DFT results

orthorhombic tridymite (silica) (space group C222_1, #20) by PBE+D3(BJ) → mean electron effective mass 0.55 m_e; vs expt.: SiO2 (amorphous): electron mass 0.5 m_e (film, tunnelling effective mass, thermally grown thin oxide, Fowler-Nordheim tunnelling)
BiSbSe2Te (space group R3m, #160) by PET-OMAD-S+D3(BJ) (machine-learned potential) → volume 27.1 Å³/atom
TiTaAl6 (space group Cmmm, #65), +1.5% (001) biaxial strain by EAM (force field) → volume 17.1 Å³/atom
TaWMo2S8 (space group P3m1) by GFN1-xTB (tight binding) → bulk modulus 58 GPa